Computed values

wurtzite ZnO [P63mc], N on O's site next to interstitial Zn by DFT-HSE06 -> net magnetic moment of the defect with charge +2 1 μB, net magnetic moment of the defect with charge +1 0 μB